According to GGA-PBEsol, monoclinic Sc5Pd (C2/m) has a formation energy per atom of -0.27 eV atom⁻¹.
At the r²SCAN level, BaSr2Mg2As4 (C2/m) shows a formation energy per atom of -1.17 eV atom⁻¹.
According to PET-MAD-S 1.6 (machine-learned potential), orthorhombic Hg3ZnS2Te2 (Pmm2) has a formation energy per atom of -0.32 eV atom⁻¹.
At the r²SCAN level, tetragonal Pd2Cu2Zn (I4/mmm) shows a formation energy per atom of -0.31 eV atom⁻¹.